DFT results

crystal, symmetry, theory, ΔH_f [eV atom⁻¹]
ScZrGe4, F-43m, DFT-LDA, -0.15